crystal, symmetry, system, functional, remark, result
ZrTi2Al2, P4/mbm, -, MACE-MPA-0 (machine-learned potential), without LO-TO splitting, top zone-centre optical mode 363 cm^-1
ordered MgTe0.5Se0.5, No. 123, "m/n superlattice, m = 1, n = 1", WC, doubtful, hole conductivity effective mass (directional harmonic mean) 0.322 m0
LuFrTe2, No. 194, -, r2SCAN+D3(BJ), -, static dielectric constant κ 11.7
AlCuNi2, No. 47, -, PET-OMAD-S (machine-learned potential), -, atomic volume 11.2 Å3/atom
ordered ZrAs0.5P0.5, No. 160, -, DFT (PBEsol), -, enthalpy of formation -1.37 eV per atom
PtNb4, No. 12, -, r2SCAN meta-GGA, -, unit-cell edge length a 13.41 Å; b 4.655 Å; c-axis lattice parameter 2.780 Å; mass density 10.92 g/cc; average nearest-neighbor distance 2.748 Å; lattice angle β of the conventional cell 96.83 deg
GeIrF6, No. 148, -, HSE06 hybrid DFT, doubtful: it relaxed to a cell whose proportions differ from the given one's by over 8%, enthalpy of formation -1.74 eV per atom
GeSi5C5Sn, No. 156, under 20 GPa, optB88-vdW, -, DOS near E_F (about ±0.4 eV) 0.115 states/eV per atom
GaIn4BP6, No. 21, -, r2SCAN meta-GGA, -, lowest Γ-point phonon frequency excluding acoustic modes (imaginary reported as negative) 65.03 cm^-1; mean phonon thermal conductivity κ_ph at a temperature of 300 K 19.21 W/(m·K); lattice thermal conductivity (κ_xx + κ_yy + κ_zz)/3 at 300 K with one isotope per element 19.35 W/(m·K)
AuCu2VSe4, P-42m, -, DFT (PBEsol), -, hole conductivity effective mass (directional harmonic mean) 0.464 m0; Hill shear modulus 20.72 GPa; VRH-averaged elastic modulus E 52.90 GPa; single-crystal elastic constant C11 74.85 GPa; single-crystal elastic constant C12 19.75 GPa
Pt3PdB2, No. 6, -, MACE-MPA-0 (machine-learned potential), -, atomic volume 13.3 Å3/atom
AlW3Ti4, No. 47, -, HSE06 hybrid DFT, -, calculated band gap 0.00 eV
AuNaRb3ICl2, No. 6, -, DFT (PBEsol), -, atomic volume 35.9 Å3/atom
ScAlN2, P3m1, -2.4% biaxial strain in the (0001) plane, r2SCAN meta-GGA, -, ε_⊥ (normal to the (0001) plane) 2.314 %
Ni2CuAl3, Cmmm, at 20 GPa, r2SCAN meta-GGA, -, DOS near E_F (about ±0.2 eV) 0.234 states/eV per atom
orthorhombic BeSiN2, Pna21, -0.8% biaxial strain in the (001) plane, HSE06 hybrid DFT, -, calculated band gap 6.46 eV
ordered Sn0.5Ge0.5, No. 44, under +3.38% shear between [010] and [100], SOGGA, without LO-TO splitting, top zone-centre optical mode 250 cm^-1
Ca2OS, No. 166, -, DFT (PBEsol), -, bulk modulus 80 GPa
Al2Ba2O5, No. 121, -, PBEsol+D3, -, electron band mass 0.54 m0
CaRu2SiP, I4mm, -, r2SCAN meta-GGA, -, atomic volume 16.3 Å3/atom
VHf2CN2, No. 44, at the lattice parameters of Hf2TiCN2, PBEsol+DMFT, -, calculated band gap 0.00 eV
ZrSiC2, P3m1, -, PET-OMat-S+D3(BJ) (machine-learned potential), -, Hill shear modulus 29.17 GPa; VRH-averaged elastic modulus E 82.18 GPa; single-crystal elastic constant C11 244.3 GPa; single-crystal elastic constant C12 81.49 GPa; single-crystal elastic constant C13 114.2 GPa; single-crystal elastic constant C33 240.8 GPa
titanium triselenide, No. 11, -, r2SCAN+rVV10, -, atomic volume 21.7 Å3/atom
CdRbP, No. 187, -, PET-OMat-S (machine-learned potential), -, single-crystal elastic constant C44 9.70 GPa; ν_VRH 0.239; longitudinal sound speed in the polycrystalline material 3.505 km s⁻¹; shear sound speed (polycrystalline) 2.052 km s⁻¹; Debye temperature from elastic wave velocities 215.0 K